DFT results

With r2SCAN shifted to the HSE06 gap, we obtain for Y6Al2SiS14 [P3] a direct-transition absorption onset at α = 1 × 10⁴ cm⁻¹ of 3.60 eV, a calculated absorption onset relative to the band gap of 0.17 eV, a direct-transition absorption onset at α = 10 × 10⁴ cm⁻¹ of 4.03 eV, an α$_{direct}$ at λ = 589 nm of 0.00 per μm and an ideal PCE at 0.5 μm absorber thickness (direct transitions only) of 0.8 %.

With r2SCAN+U shifted to the HSE06 gap, we obtain for CuMg30CrO32 [P4/mmm] a direct-transition absorption onset at α = 1 × 10⁴ cm⁻¹ of 3.50 eV, a calculated absorption onset relative to the band gap of 0.49 eV, a direct-transition absorption onset at α = 10 × 10⁴ cm⁻¹ of 3.54 eV, an α$_{direct}$ at λ = 589 nm of 0.00 per μm and an ideal PCE at 0.5 μm absorber thickness (direct transitions only) of 1.3 %.

With r2SCAN+rVV10 shifted to the HSE06 gap, we obtain for Pu2BrCl5 [Pm] a direct-transition absorption onset at α = 1 × 10⁴ cm⁻¹ of 3.32 eV, a calculated absorption onset relative to the band gap of 0.02 eV, a direct-transition absorption onset at α = 10 × 10⁴ cm⁻¹ of 5.17 eV, an α$_{direct}$ at λ = 589 nm of 0.00 per μm and an ideal PCE at 0.5 μm absorber thickness (direct transitions only) of 1.7 %.

Calculations on monoclinic barium ytterbium iodide BaYbI$_4$ [P2/m] with r2SCAN+rVV10 shifted to the HSE06 gap yield a direct-transition absorption onset at α = 1 × 10⁴ cm⁻¹ of 2.85 eV, a calculated absorption onset relative to the band gap of 0.06 eV, a direct-transition absorption onset at α = 10 × 10⁴ cm⁻¹ of 6.53 eV, an α$_{direct}$ at λ = 589 nm of 0.00 per μm and an ideal PCE at 0.5 μm absorber thickness (direct transitions only) of 6.4 %.

Calculations on C12H13NO4S [P-1] with r2SCAN+rVV10 shifted to the HSE06 gap yield a direct-transition absorption onset at α = 1 × 10⁴ cm⁻¹ of 4.39 eV, a calculated absorption onset relative to the band gap of 0.12 eV, a direct-transition absorption onset at α = 10 × 10⁴ cm⁻¹ of 4.41 eV, an α$_{direct}$ at λ = 589 nm of 0.00 per μm and an ideal PCE at 0.5 μm absorber thickness (direct transitions only) of 0.0 %.

With r2SCAN+U shifted to the HSE06 gap, we obtain for orthorhombic scandium vanadium fluoride ScVF$_7$ [Cmcm] a direct-transition absorption onset at α = 1 × 10⁴ cm⁻¹ of 5.58 eV, a calculated absorption onset relative to the band gap of 1.92 eV, a direct-transition absorption onset at α = 10 × 10⁴ cm⁻¹ of 5.64 eV, an α$_{direct}$ at λ = 589 nm of 0.00 per μm and an ideal PCE at 0.5 μm absorber thickness (direct transitions only) of 0.1 %.

With r2SCAN shifted to the HSE06 gap with spin–orbit coupling, we obtain for monoclinic sodium bismuth scandium oxide Na$_2$BiScO$_4$ [P2/m] a direct-transition absorption onset at α = 1 × 10⁴ cm⁻¹ of 3.08 eV, a calculated absorption onset relative to the band gap of 0.23 eV, a direct-transition absorption onset at α = 10 × 10⁴ cm⁻¹ of 3.62 eV, an α$_{direct}$ at λ = 589 nm of 0.00 per μm and an ideal PCE at 0.5 μm absorber thickness (direct transitions only) of 3.2 %.

With r2SCAN shifted to the HSE06 gap, we obtain for tetragonal barium neodymium copper oxide Ba$_4$Nd$_2$Cu$_2$O$_9$ [P$\bar{4}$n2] (remark: 4f levels left out) a direct-transition absorption onset at α = 1 × 10⁴ cm⁻¹ of 3.61 eV, a calculated absorption onset relative to the band gap of 0.00 eV, a direct-transition absorption onset at α = 10 × 10⁴ cm⁻¹ of 3.63 eV, an α$_{direct}$ at λ = 589 nm of 0.00 per μm and an ideal PCE at 0.5 μm absorber thickness (direct transitions only) of 0.8 %.

Calculations on CdCN3H6Br3 [C2/c] with r2SCAN+rVV10 shifted to the HSE06 gap yield a direct-transition absorption onset at α = 1 × 10⁴ cm⁻¹ of 4.60 eV, a calculated absorption onset relative to the band gap of 0.12 eV, a direct-transition absorption onset at α = 10 × 10⁴ cm⁻¹ of 5.18 eV, an α$_{direct}$ at λ = 589 nm of 0.00 per μm and an ideal PCE at 0.5 μm absorber thickness (direct transitions only) of 0.0 %.

With r2SCAN+rVV10 shifted to the HSE06 gap, we obtain for monoclinic C$_8$H$_4$N$_2$S$_2$ [P2$_1$/c] a direct-transition absorption onset at α = 1 × 10⁴ cm⁻¹ of 3.74 eV, a calculated absorption onset relative to the band gap of 0.01 eV, a direct-transition absorption onset at α = 10 × 10⁴ cm⁻¹ of 3.79 eV, an α$_{direct}$ at λ = 589 nm of 0.00 per μm and an ideal PCE at 0.5 μm absorber thickness (direct transitions only) of 0.4 %.

With r2SCAN+U+rVV10 shifted to the HSE06 gap, we obtain for monoclinic potassium mercury cobalt chloride KHgCoCl$_5$ [C2/c] a direct-transition absorption onset at α = 1 × 10⁴ cm⁻¹ of 3.58 eV, a calculated absorption onset relative to the band gap of 0.43 eV, a direct-transition absorption onset at α = 10 × 10⁴ cm⁻¹ of 3.92 eV, an α$_{direct}$ at λ = 589 nm of 0.00 per μm and an ideal PCE at 0.5 μm absorber thickness (direct transitions only) of 1.0 %.

Calculations on Ba2Y(CO3)2F3 [Pbcn] with r2SCAN shifted to the HSE06 gap yield a direct-transition absorption onset at α = 1 × 10⁴ cm⁻¹ of 7.74 eV, a calculated absorption onset relative to the band gap of 0.37 eV, a direct-transition absorption onset at α = 10 × 10⁴ cm⁻¹ of 8.18 eV, an α$_{direct}$ at λ = 589 nm of 0.00 per μm and an ideal PCE at 0.5 μm absorber thickness (direct transitions only) of 0.0 %.

With r2SCAN shifted to the HSE06 gap, we obtain for LaY(PO4)2 [P-3m1] a direct-transition absorption onset at α = 1 × 10⁴ cm⁻¹ of 6.30 eV, a calculated absorption onset relative to the band gap of 0.21 eV, a direct-transition absorption onset at α = 10 × 10⁴ cm⁻¹ of 6.42 eV, an α$_{direct}$ at λ = 589 nm of 0.00 per μm and an ideal PCE at 0.5 μm absorber thickness (direct transitions only) of 0.0 %.

With r2SCAN shifted to the HSE06 gap, we obtain for monoclinic rubidium copper oxide Rb$_3$Cu$_5$O$_4$ [P2$_1$/c] a direct-transition absorption onset at α = 1 × 10⁴ cm⁻¹ of 3.21 eV, a calculated absorption onset relative to the band gap of 0.21 eV, a direct-transition absorption onset at α = 10 × 10⁴ cm⁻¹ of 3.65 eV, an α$_{direct}$ at λ = 589 nm of 0.00 per μm and an ideal PCE at 0.5 μm absorber thickness (direct transitions only) of 2.6 %.

Calculations on monoclinic Cs$_2$ZrI$_4$Br$_2$ [C2/m] with r2SCAN+rVV10 shifted to the HSE06 gap yield a direct-transition absorption onset at α = 1 × 10⁴ cm⁻¹ of 2.96 eV, a calculated absorption onset relative to the band gap of 0.09 eV, a direct-transition absorption onset at α = 10 × 10⁴ cm⁻¹ of 3.04 eV, an α$_{direct}$ at λ = 589 nm of 0.00 per μm and an ideal PCE at 0.5 μm absorber thickness (direct transitions only) of 5.0 %.

Calculations on monoclinic C$_2$H$_6$F$_3$NOSi [P2$_1$/c] with r2SCAN+rVV10 shifted to the HSE06 gap yield a direct-transition absorption onset at α = 1 × 10⁴ cm⁻¹ of 7.62 eV, a calculated absorption onset relative to the band gap of 0.08 eV, a direct-transition absorption onset at α = 10 × 10⁴ cm⁻¹ of 7.74 eV, an α$_{direct}$ at λ = 589 nm of 0.00 per μm and an ideal PCE at 0.5 μm absorber thickness (direct transitions only) of 0.0 %.

With r2SCAN+rVV10 shifted to the HSE06 gap, we obtain for C14H16CuN2O6 [P21/c] a direct-transition absorption onset at α = 1 × 10⁴ cm⁻¹ of 5.25 eV, a calculated absorption onset relative to the band gap of 1.07 eV, a direct-transition absorption onset at α = 10 × 10⁴ cm⁻¹ of 5.84 eV, an α$_{direct}$ at λ = 589 nm of 0.00 per μm and an ideal PCE at 0.5 μm absorber thickness (direct transitions only) of 0.0 %.

Calculations on Cs2Li2GeO4 [P-1] with r2SCAN shifted to the HSE06 gap yield a direct-transition absorption onset at α = 1 × 10⁴ cm⁻¹ of 5.78 eV, a calculated absorption onset relative to the band gap of 0.46 eV, a direct-transition absorption onset at α = 10 × 10⁴ cm⁻¹ of 6.48 eV, an α$_{direct}$ at λ = 589 nm of 0.00 per μm and an ideal PCE at 0.5 μm absorber thickness (direct transitions only) of 0.0 %.

Calculations on trigonal thallium calcium manganese chloride Tl$_3$CaMn$_2$Cl$_9$ [P$\bar{3}$m1] with r2SCAN+U+rVV10 shifted to the HSE06 gap yield a direct-transition absorption onset at α = 1 × 10⁴ cm⁻¹ of 5.17 eV, a calculated absorption onset relative to the band gap of 0.40 eV, a direct-transition absorption onset at α = 10 × 10⁴ cm⁻¹ of 5.85 eV, an α$_{direct}$ at λ = 589 nm of 0.00 per μm and an ideal PCE at 0.5 μm absorber thickness (direct transitions only) of 0.0 %.

With r2SCAN shifted to the HSE06 gap with spin–orbit coupling, we obtain for triclinic Na$_2$PbP$_2$O$_7$ [P$\bar{1}$] a direct-transition absorption onset at α = 1 × 10⁴ cm⁻¹ of 5.31 eV, a calculated absorption onset relative to the band gap of 0.02 eV, a direct-transition absorption onset at α = 10 × 10⁴ cm⁻¹ of 5.47 eV, an α$_{direct}$ at λ = 589 nm of 0.00 per μm and an ideal PCE at 0.5 μm absorber thickness (direct transitions only) of 0.0 %.

Calculations on orthorhombic Li$_2$PO$_2$N [Cmc2$_1$] with r2SCAN shifted to the HSE06 gap yield a direct-transition absorption onset at α = 1 × 10⁴ cm⁻¹ of 8.31 eV, a calculated absorption onset relative to the band gap of 0.74 eV, a direct-transition absorption onset at α = 10 × 10⁴ cm⁻¹ of 8.56 eV, an α$_{direct}$ at λ = 589 nm of 0.00 per μm and an ideal PCE at 0.5 μm absorber thickness (direct transitions only) of 0.0 %.

With r2SCAN shifted to the HSE06 gap, we obtain for monoclinic BePuO$_4$(OH) [C2/c] a direct-transition absorption onset at α = 1 × 10⁴ cm⁻¹ of 3.02 eV, a calculated absorption onset relative to the band gap of 0.08 eV, a direct-transition absorption onset at α = 10 × 10⁴ cm⁻¹ of 3.28 eV, an α$_{direct}$ at λ = 589 nm of 0.00 per μm and an ideal PCE at 0.5 μm absorber thickness (direct transitions only) of 4.2 %.

Calculations on wolframite-type nickel molybdate [P2/c] with r2SCAN+U shifted to the HSE06 gap yield a direct-transition absorption onset at α = 1 × 10⁴ cm⁻¹ of 3.36 eV, a calculated absorption onset relative to the band gap of 0.08 eV, a direct-transition absorption onset at α = 10 × 10⁴ cm⁻¹ of 3.58 eV, an α$_{direct}$ at λ = 589 nm of 0.00 per μm and an ideal PCE at 0.5 μm absorber thickness (direct transitions only) of 1.9 %.

With r2SCAN+rVV10 shifted to the HSE06 gap, we obtain for monoclinic palladium tin oxide Pd$_2$SnO$_6$ [C2/m] a direct-transition absorption onset at α = 1 × 10⁴ cm⁻¹ of 3.23 eV, a calculated absorption onset relative to the band gap of 0.37 eV, a direct-transition absorption onset at α = 10 × 10⁴ cm⁻¹ of 3.53 eV, an α$_{direct}$ at λ = 589 nm of 0.00 per μm and an ideal PCE at 0.5 μm absorber thickness (direct transitions only) of 2.2 %.